First-principles data

Calculations on HoVB4 [#55] with r2SCAN yield an interband contribution to ε2 at 0.5 eV of 38, an interband contribution to ε2 at 0.75 eV of 29, an interband contribution to ε2 at 1 eV of 28, an interband contribution to ε2 at 1.25 eV of 24, an interband contribution to ε2 at 1.5 eV of 20 and an interband contribution to ε2 at 2 eV of 17.

With r2SCAN, we obtain for Pd6Pt2Al [C2/m] an interband contribution to ε2 at 0.5 eV of 118, an interband contribution to ε2 at 0.75 eV of 62, an interband contribution to ε2 at 1 eV of 43, an interband contribution to ε2 at 1.25 eV of 33, an interband contribution to ε2 at 1.5 eV of 27 and an interband contribution to ε2 at 2 eV of 18.

Calculations on ScPd6Au5 [#71] with r2SCAN yield an interband contribution to ε2 at 3 eV of 13 and an interband contribution to ε2 at 5 eV of 5.7.

Calculations on Sr3Ga8Al3 [#71] with r2SCAN yield an interband contribution to ε2 at 3 eV of 17 and an interband contribution to ε2 at 5 eV of 4.6.

Calculations on LuGe2 [#63] with r2SCAN yield an interband contribution to ε2 at 3 eV of 12 and an interband contribution to ε2 at 5 eV of 11.

With r2SCAN, we obtain for Sc6Al2CO [#225] an interband contribution to ε2 at 0.5 eV of 0.18, an interband contribution to ε2 at 0.75 eV of 0.71, an interband contribution to ε2 at 1 eV of 5.7, an interband contribution to ε2 at 1.25 eV of 16, an interband contribution to ε2 at 1.5 eV of 17 and an interband contribution to ε2 at 2 eV of 24.

With r2SCAN, we obtain for Y2RuPt [#123] an interband contribution to ε2 at 3 eV of 9.6 and an interband contribution to ε2 at 5 eV of 8.9.

Calculations on ordered Ba0.5Sr0.5Mg [#8] with r2SCAN yield an interband contribution to ε2 at 0.5 eV of 63, an interband contribution to ε2 at 0.75 eV of 45, an interband contribution to ε2 at 1 eV of 33, an interband contribution to ε2 at 1.25 eV of 19, an interband contribution to ε2 at 1.5 eV of 15 and an interband contribution to ε2 at 2 eV of 9.7.